Computed values

nickeline (NiAs) (P63/mmc), (11-20) surface, 7.3 Å film
functional: GGA-PBE
average DOS within approximately ±0.4 eV of the Fermi level: 0.635 states/eV per atom

Ag-Al compound AgAl5 (C2/m, monoclinic), Sn_Al (next to 2 Ag and 10 Al), 1 in 30
functional: GGA-PBEsol
average DOS within approximately ±0.4 eV of the Fermi level: 0.367 states/eV per atom

Zr-Al compound Zr4Al3 (Cmmm, orthorhombic), Al_Zr^0 (8-fold site), 28-atom cell
functional: rSCAN
average DOS within approximately ±0.4 eV of the Fermi level: 0.549 states/eV per atom

TiTaNbC3 (titanium tantalum niobium carbide) (P2/m, monoclinic)
functional: optB88-vdW
average DOS within approximately ±0.4 eV of the Fermi level: 0.327 states/eV per atom

4H-NbSe2 (P-6m2)
functional: GGA-PBEsol
remark: doubtful
average DOS within approximately ±0.4 eV of the Fermi level: 0.703 states/eV per atom

Al2CS (R3m, rhombohedral)
functional: DFT-LDA
average DOS within approximately ±0.4 eV of the Fermi level: 0.135 states/eV per atom

LaB5C (P4mm, tetragonal), P_C, 1 in 4
functional: LAK
average DOS within approximately ±0.4 eV of the Fermi level: 0.244 states/eV per atom

WMoC2 (tungsten molybdenum carbide) (Pmm2, orthorhombic), Vac_W^0, 32-atom cell
functional: DFT-LDA
average DOS within approximately ±0.4 eV of the Fermi level: 0.311 states/eV per atom

NbMo3Se8 (niobium molybdenum selenide) (P-6m2, hexagonal), Ta_Nb, 1 in 4
functional: PBE+D3(BJ)
average DOS within approximately ±0.4 eV of the Fermi level: 0.216 states/eV per atom

A15 Nb3Rh, Vac_Rh^0, 32-atom cell
functional: GGA-PBE
average DOS within approximately ±0.4 eV of the Fermi level: 1.004 states/eV per atom

Ta2NbVN4 (Cm), neutral Ta vacancy (site 1 of 2), 24-atom cell
functional: r²SCAN
average DOS within approximately ±0.4 eV of the Fermi level: 0.224 states/eV per atom
spin polarisation near the Fermi level: 30.55 %
net μ_spin per cell: 1.443 μ_B
largest local spin magnetic moment μ_spin: 1.001 μ_B

KSnO3 (potassium tin oxide) (P4mm, tetragonal)
functional: GGA-PBE
remark: doubtful
average DOS within approximately ±0.4 eV of the Fermi level: 0.757 states/eV per atom

zinc-blende SnGe, Vac_Ge^0, 32-atom cell
functional: r²SCAN
average DOS within approximately ±0.4 eV of the Fermi level: 0.248 states/eV per atom

MoTaS3Se (P3m1, trigonal)
functional: r²SCAN+rVV10
remark: doubtful
average DOS within approximately ±0.4 eV of the Fermi level: 0.337 states/eV per atom

alpha-Sc
functional: r²SCAN+rVV10
average DOS within approximately ±0.4 eV of the Fermi level: 1.667 states/eV per atom

L12 LuGa3
functional: GGA-PBEsol
remark: doubtful: the k-mesh, or the interpolation on it, may be too coarse
average DOS within approximately ±0.4 eV of the Fermi level: 0.348 states/eV per atom